compound & symmetry & case & method & result & experiment \\
\hline
4H-SiC & P63mc & -1.6% biaxial strain in the (0001) plane & PBE0 & calculated Eg (direct) 5.271 eV & unstrained SiC (3C, F-43m): smallest direct gap 6.0 eV (298 K) \\
Li13Sn5 & P-3m1, no. 164 & at a pressure of 6 GPa & r2SCAN & volumetric change -13.58 % & - \\